Within r²SCAN, the neutral point defect V_Ge in K2GeAs2 (space group Ibam) (30-atom supercell, referenced to the pure elements) is found to have a defect formation enthalpy ΔH_f of 3.29 eV.

Within MACE-MPA-0 (machine-learned potential), the neutral point defect C_Al in vanadium aluminum carbide MAX phase (32-atom supercell, referenced to the pure elements) is found to have a defect formation enthalpy ΔH_f of 3.86 eV.

Within LDA, a neutral Li interstitial in SnGe3 (space group P-4m2) (32-atom cell, Sn-rich) is found to have a defect formation enthalpy ΔH_f of -0.25 eV.

Within PET-OMat-S (machine-learned potential), the neutral point defect Ge_Si (site 1 of 2) in GeSi2N4 (space group P21/m) (28-atom supercell, referenced to the pure elements) is found to have a defect formation enthalpy ΔH_f of 2.56 eV.

Within LAK, the neutral point defect Al_i in indium aluminum carbide InAl3C3 (space group P-6m2) (28-atom supercell, referenced to the pure elements) (remark: doubtful: it includes the strain energy of another functional's geometry) is found to have a defect formation enthalpy ΔH_f of -0.73 eV.

A neutral P vacancy (site 2 of 2) in In2PAs (space group P3m1) (32-atom cell, from the pure elements) was studied in PET-OMat-S (machine-learned potential), where its defect formation enthalpy ΔH_f equals 2.14 eV.

The neutral point defect V_S (site 3 of 3) in ordered ZrS1.5Se0.5 (space group P3m1) (54-atom supercell, referenced to the pure elements) was studied in LDA (remark: doubtful: it includes the strain energy of another functional's geometry), where its defect formation enthalpy ΔH_f equals 3.49 eV.

Within PET-MAD-S 1.6+D3(BJ) (machine-learned potential), the neutral point defect S_Se in ordered ZnS0.5Se0.5 (space group R3m) (28-atom supercell, referenced to the pure elements) is found to have a defect formation enthalpy ΔH_f of -0.43 eV.